First-principles data

According to r2SCAN, Pb substituting for Ta in TaNbW4 in P-3m1 (1 in 6) has a substitution energy of 3.10 eV.
According to LDA, Bi incorporated on the Sb sublattice (Bi_{Sb}) in Y2Sb in I4/mmm, No. 139 (1 in 10) (remark: doubtful: it includes the strain energy of another functional's geometry) has a substitution energy of 0.56 eV.
According to r2SCAN+rVV10, Pb incorporated on the Sb sublattice (Pb_{Sb}) (11-fold site) in Ti2Ru3Sb2 in R3m, No. 160 (1 in 14) has a substitution energy of 1.49 eV.
At the optB88-vdW level, Au incorporated on the Pt sublattice (Au_{Pt}) in CaLaPt4 in F-43m, No. 216 (1 in 16) (remark: doubtful: it includes the strain energy of another functional's geometry) shows a substitution energy of 0.56 eV.
At the MS-PBEl level, Cd incorporated on the In sublattice (Cd_{In}) in Ti3In in Pm-3n, No. 223 (1 in 8) (remark: doubtful: it includes the strain energy of another functional's geometry) shows a substitution energy of 0.55 eV.
At the PBEsol level, Te substituting for Se (site 2 of 3) in Zn6SSe5 in Pmm2 (1 in 10) shows a substitution energy of 0.70 eV.
According to r2SCAN, Si incorporated on the Al sublattice (Si_{Al}) (site 8 of 15) in Co4Al13 in Pnnm, No. 58 (1 in 78) has a substitution energy of 0.59 eV.
According to MACE-MPA-0 (machine-learned potential), Cu substituting for Mo in Mo3Al2C in P4132 (1 in 12) has a substitution energy of 0.88 eV.
At the r2SCAN level, Bi substituting for Se in Hg3Se2Cl2 in I213 (1 in 8) (remark: doubtful: it includes the strain energy of another functional's geometry) shows a substitution energy of 1.46 eV.
At the r2SCAN level, Br incorporated on the Te sublattice (Br_{Te}) (site 3 of 3) in Zr5Te6 in P-3m1, No. 164 (1 in 18) shows a substitution energy of 0.22 eV.
According to r2SCAN, Pt incorporated on the Pd sublattice (Pt_{Pd}) in Mg2YPd in Cmcm, No. 63 (1 in 6) has a substitution energy of -0.89 eV.
According to PBEsol, Si substituting for Ru in L12 NbRu3 in Pm-3m (1 in 24) (remark: doubtful) has a substitution energy of -1.44 eV.